Simulation summary

With transition-state theory on rev-vdW-DF2//r2SCAN+rVV10 (no better than guessing on published processes), we obtain for the initial uptake of tetrakis(dimethylamido)titanium after the inhibitor (dimethylamino)trimethylsilane (100 Pa; a layer with a one-molecule gap in each cell wherever it stays) on bare Ru(0001) versus amorphous Si₃N₄ with surface densities of 4.3 nm⁻² NH₂ and 4.3 nm⁻² NH (p_precursor = 10 Pa) (remark: this method missed its lab check on sticking probabilities; first steps on ideal surfaces, not a film's selectivity; one patch of a glass that a learned potential made; the slab has a lower form; this approach missed its lab check on selectivity; uptake on Ru(0001) may be too high) a log10 of the relative uptake rate on Ru(0001) versus Si₃N₄ at 150 °C of 4.9, a log10 of the relative uptake rate on Ru(0001) versus Si₃N₄ at 250 °C of 5.5 and a log10 of the relative uptake rate on Ru(0001) versus Si₃N₄ at 350 °C of 5.9.